{"formula": "isolated system of one neutral aluminum atom and one neutral strontium atom", "case": "lowest state found, impact parameter b = 0, vs. E_cm", "xc": "scalar-relativistic ωB97M-V", "remark": "not checked against measurements", "closest-approach distance at 1 eV [angstrom]": 2.434, "closest-approach distance at 3 eV [angstrom]": 2.114, "closest-approach distance at 10 eV [angstrom]": 1.697, "closest-approach distance at 30 eV [angstrom]": 1.358, "closest-approach distance at 100 eV [angstrom]": 1.024, "closest-approach distance at 300 eV [angstrom]": 0.734}